Q: What does PBE give for PtPdSiGe (No. 7) (2 + 2 superlattice)?
A: The formation energy is -0.53 eV/atom.